Calculated properties

Q: What does TASK give for O vacancy with added Cl near the amorphous La2O3/amorphous SiO2 interface (1.8 Å deep in a-La2O3, measured from interface 1) (remark: one site in one model; shallow levels aren't counted; includes a wider rearrangement of the stack)?
A: The stable charge state at the a-La2O3 VBM is 1 e and the thermodynamically stable charge state for E_F at the a-La2O3 CBM is -1 e.